DFT results

rutile TiO2 with 2 Sc for Ti and 2 Ta for Ti in 8 formula units, lowest arrangement found, stress-free, space group Imma, the ideal rutile cell's axes a ≤ b | PBEsol on r2SCAN+rVV10 geometries (remark: not checked against measurements) | ⟨Z*aa⟩ of Ti 5.56 e | mean Born effective charge Z*bb of Ti 5.56 e | average dynamical effective charge of titanium in the c direction 7.46 e | ⟨Z*aa⟩ of Sc 4.26 e | mean Born effective charge Z*bb of Sc 4.26 e | average dynamical effective charge of scandium in the c direction 4.96 e
Ca-substituted perovskite SrTiO₃ (4 Ca on Sr sites per 8 formula units), disorder represented by one SQS, zero external stress, Pmm2 space group, a ≤ b ≤ c in pseudocubic notation | PBEsol on r2SCAN+rVV10 geometries (remark: not checked against measurements) | ⟨Z*aa⟩ of Ti 6.83 e | mean Born effective charge Z*bb of Ti 6.78 e | average dynamical effective charge of titanium in the c direction 5.76 e | ⟨Z*aa⟩ of O -3.12 e | mean Born effective charge Z*bb of O -3.10 e | average dynamical effective charge of oxygen in the c direction -2.78 e
TiO₂ (rutile), C2 phase, epitaxially strained in the (100) plane to match MoO₂, axes of the ideal rutile parent cell | PBEsol on r2SCAN+rVV10 geometries (remark: not checked against measurements) | ⟨Z*aa⟩ of Ti 5.42 e | mean Born effective charge Z*bb of Ti 5.93 e | average dynamical effective charge of titanium in the c direction 7.60 e | ⟨Z*aa⟩ of O -2.71 e | mean Born effective charge Z*bb of O -2.96 e | average dynamical effective charge of oxygen in the c direction -3.80 e
Sn-substituted rutile TiO₂ (1 Sn_Ti per 16-f.u. cell), stress-free, space group Fmmm, the ideal rutile cell's axes a ≤ b | PBEsol on r2SCAN+rVV10 geometries (remark: not checked against measurements) | ⟨Z*aa⟩ of Ti 6.18 e | mean Born effective charge Z*bb of Ti 6.18 e | average dynamical effective charge of titanium in the c direction 7.53 e | ⟨Z*aa⟩ of Sn 4.93 e | mean Born effective charge Z*bb of Sn 4.93 e | average dynamical effective charge of tin in the c direction 5.12 e
perovskite SrTiO3 with 1 La for Sr and 1 Al for Ti in 4 formula units, lowest arrangement found, (001) film clamped to the lattice of LaNiO3, space group P2, pseudocubic axes a ≤ b | PBEsol on r2SCAN+rVV10 geometries (remark: not checked against measurements; for one orientation of the dopants) | ⟨Z*aa⟩ of Ti 6.40 e | mean Born effective charge Z*bb of Ti 6.71 e | average dynamical effective charge of titanium in the c direction 6.22 e | ⟨Z*aa⟩ of Al 3.91 e | mean Born effective charge Z*bb of Al 3.84 e | average dynamical effective charge of aluminum in the c direction 3.95 e
rutile TiO2 with 1 Al for Ti and 1 F for O in 16 formula units, lowest arrangement found, stress-free, space group Cm, the ideal rutile cell's axes a ≤ b | PBEsol on r2SCAN+rVV10 geometries (remark: not checked against measurements) | ⟨Z*aa⟩ of Ti 5.97 e | mean Born effective charge Z*bb of Ti 5.97 e | average dynamical effective charge of titanium in the c direction 7.38 e | ⟨Z*aa⟩ of Al 3.78 e | mean Born effective charge Z*bb of Al 3.78 e | average dynamical effective charge of aluminum in the c direction 3.79 e
anatase polymorph of TiO₂ with 1 Y and 1 Ta incorporated substitutionally at Ti sites for every 8 formula units, lowest-energy config. found, stress σ = 0, s.g. P1, ideal anatase axes a ≤ b | PBEsol on r2SCAN+rVV10 geometries (remark: not checked against measurements) | ⟨Z*aa⟩ of Ti 6.27 e | mean Born effective charge Z*bb of Ti 6.17 e | average dynamical effective charge of titanium in the c direction 5.24 e | ⟨Z*aa⟩ of Y 3.84 e | mean Born effective charge Z*bb of Y 4.16 e | average dynamical effective charge of yttrium in the c direction 4.29 e
rutile TiO2 with 1 Ge for Ti in 8 formula units, (110) film at -2% biaxial strain, space group C2/m, the ideal rutile cell's axes a ≤ b | PBEsol on r2SCAN+rVV10 geometries (remark: not checked against measurements; for one orientation of the dopants) | ⟨Z*aa⟩ of Ti 5.81 e | mean Born effective charge Z*bb of Ti 5.81 e | average dynamical effective charge of titanium in the c direction 7.15 e | ⟨Z*aa⟩ of Ge 4.82 e | mean Born effective charge Z*bb of Ge 4.82 e | average dynamical effective charge of germanium in the c direction 5.33 e
rutile TiO₂ with 2 Ti replaced by Sc and 1 oxygen vacancy in a supercell of 8 formula units, lowest arrangement found, (110) film clamped to the lattice of RuO2, space group Imm2, the ideal rutile cell's axes a ≤ b | PBEsol on r2SCAN+rVV10 geometries (remark: not checked against measurements; for one orientation of the dopants) | ⟨Z*aa⟩ of Ti 5.26 e | mean Born effective charge Z*bb of Ti 5.26 e | average dynamical effective charge of titanium in the c direction 5.97 e | ⟨Z*aa⟩ of Sc 4.26 e | mean Born effective charge Z*bb of Sc 4.26 e | average dynamical effective charge of scandium in the c direction 4.92 e
rutile-structured TiO₂ with La-for-Ti and F-for-O substitutions (2 and 2, respectively, per 8-f.u. supercell), most stable of the configurations tested, unstressed P1 structure, axes as in ideal rutile with a ≤ b | PBEsol on r2SCAN+rVV10 geometries (remark: not checked against measurements; the rutile cell is partly reconstructed) | ⟨Z*aa⟩ of Ti 4.77 e | mean Born effective charge Z*bb of Ti 4.96 e | average dynamical effective charge of titanium in the c direction 6.06 e | ⟨Z*aa⟩ of La 4.25 e | mean Born effective charge Z*bb of La 4.65 e | average dynamical effective charge of lanthanum in the c direction 4.33 e
rutile TiO2, (001) film strained 25% of the way to the lattice of RhO2, space group P42/mnm, the ideal rutile cell's axes a ≤ b | PBEsol on r2SCAN+rVV10 geometries (remark: not checked against measurements) | ⟨Z*aa⟩ of Ti 6.36 e | mean Born effective charge Z*bb of Ti 6.36 e | average dynamical effective charge of titanium in the c direction 7.61 e | ⟨Z*aa⟩ of O -3.18 e | mean Born effective charge Z*bb of O -3.18 e | average dynamical effective charge of oxygen in the c direction -3.81 e
TiO₂ (rutile), (001) film strained 25% of the way to the lattice of SnO2, space group I212121, the ideal rutile cell's axes a ≤ b | PBEsol on r2SCAN+rVV10 geometries (remark: not checked against measurements; its symmetry isn't settled) | ⟨Z*aa⟩ of Ti 6.10 e | mean Born effective charge Z*bb of Ti 6.10 e | average dynamical effective charge of titanium in the c direction 7.65 e | ⟨Z*aa⟩ of O -3.05 e | mean Born effective charge Z*bb of O -3.05 e | average dynamical effective charge of oxygen in the c direction -3.83 e
rutile TiO2 with 2 Y for Ti and 1 O vacancy in 8 formula units, lowest arrangement found, (001) film at +2% biaxial strain, space group Imm2, the ideal rutile cell's axes a ≤ b | PBEsol on r2SCAN+rVV10 geometries (remark: not checked against measurements) | ⟨Z*aa⟩ of Ti 5.12 e | mean Born effective charge Z*bb of Ti 5.12 e | average dynamical effective charge of titanium in the c direction 5.93 e | ⟨Z*aa⟩ of Y 3.97 e | mean Born effective charge Z*bb of Y 3.97 e | average dynamical effective charge of yttrium in the c direction 4.77 e
rutile-phase TiO₂ doped substitutionally with 1 Gd in place of Ti and interstitially with 1 H per 8 formula units, most stable of the configurations tested, unstressed P1 structure, axes as in ideal rutile with a ≤ b | PBEsol on r2SCAN+rVV10 geometries (remark: not checked against measurements) | ⟨Z*aa⟩ of Ti 5.56 e | mean Born effective charge Z*bb of Ti 5.63 e | average dynamical effective charge of titanium in the c direction 6.63 e | ⟨Z*aa⟩ of Gd 4.30 e | mean Born effective charge Z*bb of Gd 4.29 e | average dynamical effective charge of gadolinium in the c direction 5.03 e
Hf-substituted rutile TiO₂ (1 Hf_Ti per 8-f.u. cell), (001) epilayer with 0% strain along both in-plane directions, space group C2/m, axes as in undistorted rutile, ordered a ≤ b | PBEsol on r2SCAN+rVV10 geometries (remark: not checked against measurements) | ⟨Z*aa⟩ of Ti 6.01 e | mean Born effective charge Z*bb of Ti 6.01 e | average dynamical effective charge of titanium in the c direction 7.38 e | ⟨Z*aa⟩ of Hf 5.88 e | mean Born effective charge Z*bb of Hf 5.88 e | average dynamical effective charge of hafnium in the c direction 7.04 e
rutile-structured TiO₂ with Sr-for-Ti and F-for-O substitutions (1 and 2, respectively, per 16-f.u. supercell), most stable of the configurations tested, unstressed P1 structure, axes as in ideal rutile with a ≤ b | PBEsol on r2SCAN+rVV10 geometries (remark: not checked against measurements; the rutile cell can't hold a distortion that may lower it) | ⟨Z*aa⟩ of Ti 5.78 e | mean Born effective charge Z*bb of Ti 5.72 e | average dynamical effective charge of titanium in the c direction 6.95 e | ⟨Z*aa⟩ of Sr 2.81 e | mean Born effective charge Z*bb of Sr 2.71 e | average dynamical effective charge of strontium in the c direction 3.17 e
rutile TiO2 with 1 Al for Ti and 1 Ta for Ti in 8 formula units, lowest arrangement found, (101) film clamped to the lattice of SnO2, space group P1, the ideal rutile cell's axes | PBEsol on r2SCAN+rVV10 geometries (remark: not checked against measurements; for one orientation of the dopants) | ⟨Z*aa⟩ of Ti 5.19 e | mean Born effective charge Z*bb of Ti 5.16 e | average dynamical effective charge of titanium in the c direction 6.77 e | ⟨Z*aa⟩ of Al 3.49 e | mean Born effective charge Z*bb of Al 3.66 e | average dynamical effective charge of aluminum in the c direction 4.29 e
perovskite-phase BaTiO₃ with 2 yttrium substituted for barium and 1 barium vacancy for every 8 formula units, lowest-energy configuration found, zero stress, space group P4mm, pseudocubic axes with a ≤ b ≤ c | PBEsol on r2SCAN+rVV10 geometries (remark: not checked against measurements; functionals give different forms of the perovskite cell) | ⟨Z*aa⟩ of Ti 6.46 e | mean Born effective charge Z*bb of Ti 6.46 e | average dynamical effective charge of titanium in the c direction 4.49 e | ⟨Z*aa⟩ of O -3.04 e | mean Born effective charge Z*bb of O -3.04 e | average dynamical effective charge of oxygen in the c direction -2.45 e
4-formula-unit SrTiO₃ perovskite supercell with 1 La substituted for Sr and 1 Al for Ti, lowest-energy configuration found, (001) film under -3% biaxial strain, space group P2, pseudocubic axes with a ≤ b | PBEsol on r2SCAN+rVV10 geometries (remark: not checked against measurements; for one orientation of the dopants) | ⟨Z*aa⟩ of Ti 6.47 e | mean Born effective charge Z*bb of Ti 6.79 e | average dynamical effective charge of titanium in the c direction 5.96 e | ⟨Z*aa⟩ of Al 3.91 e | mean Born effective charge Z*bb of Al 3.83 e | average dynamical effective charge of aluminum in the c direction 3.91 e
Sn-substituted rutile TiO₂ (1 Sn_Ti per 8-f.u. cell), (110) epilayer with -2% strain along both in-plane directions, space group C2/m, axes as in undistorted rutile, ordered a ≤ b | PBEsol on r2SCAN+rVV10 geometries (remark: not checked against measurements) | ⟨Z*aa⟩ of Ti 5.92 e | mean Born effective charge Z*bb of Ti 5.92 e | average dynamical effective charge of titanium in the c direction 7.24 e | ⟨Z*aa⟩ of Sn 4.72 e | mean Born effective charge Z*bb of Sn 4.72 e | average dynamical effective charge of tin in the c direction 5.17 e
rutile cell of 8 TiO₂ formula units in which 2 Y and 1 W occupy Ti sites, lowest-energy config. found, stress = 0, s.g. Imm2, ideal-rutile axes a ≤ b | PBEsol on r2SCAN+rVV10 geometries (remark: not checked against measurements) | ⟨Z*aa⟩ of Ti 5.24 e | mean Born effective charge Z*bb of Ti 5.24 e | average dynamical effective charge of titanium in the c direction 6.13 e | ⟨Z*aa⟩ of W 5.29 e | mean Born effective charge Z*bb of W 5.29 e | average dynamical effective charge of tungsten in the c direction 5.87 e
Zr-substituted perovskite SrTiO₃ (1 Zr on Ti sites per 4 formula units), coherent epitaxial (001) film on SrVO₃ substrate, space group P4, axes apc ≤ bpc | PBEsol on r2SCAN+rVV10 geometries (remark: not checked against measurements; for one orientation of the dopants) | ⟨Z*aa⟩ of Ti 6.97 e | mean Born effective charge Z*bb of Ti 6.97 e | average dynamical effective charge of titanium in the c direction 5.49 e | ⟨Z*aa⟩ of O -3.11 e | mean Born effective charge Z*bb of O -3.11 e | average dynamical effective charge of oxygen in the c direction -2.77 e
anatase TiO2 with 2 Al for Ti and 1 O vacancy in 24 formula units, lowest arrangement found, stress-free, space group P2/m, the ideal anatase cell's axes a ≤ b | PBEsol on r2SCAN+rVV10 geometries (remark: not checked against measurements) | ⟨Z*aa⟩ of Ti 6.36 e | mean Born effective charge Z*bb of Ti 6.17 e | average dynamical effective charge of titanium in the c direction 5.54 e | ⟨Z*aa⟩ of Al 3.83 e | mean Born effective charge Z*bb of Al 2.75 e | average dynamical effective charge of aluminum in the c direction 3.59 e
Be-doped anatase TiO₂ with 1 Be substituting for Ti and 1 oxygen vacancy per 12 formula units, configuration: lowest energy found, stress: zero, space group: Cm, axes: ideal anatase with a ≤ b | PBEsol on r2SCAN+rVV10 geometries (remark: not checked against measurements) | ⟨Z*aa⟩ of Ti 6.01 e | mean Born effective charge Z*bb of Ti 5.80 e | average dynamical effective charge of titanium in the c direction 5.40 e | ⟨Z*aa⟩ of Be 3.19 e | mean Born effective charge Z*bb of Be 1.69 e | average dynamical effective charge of beryllium in the c direction 2.25 e